DFT results

Formula	Case	Functional	Remark	Quadrupole coupling eQVzz/h of ²⁷Al [MHz]	Field-gradient asymmetry η
α-aluminium oxide	Mn replacing Al (MnAl), charge 0, spin 2, about C1 symmetry, nucleus: Al with 6 O at 1.85 to 1.97 Å, 2.81 Å from the atom with the most spin	HSE06	the sign means little, as η is near 1	1.82	0.93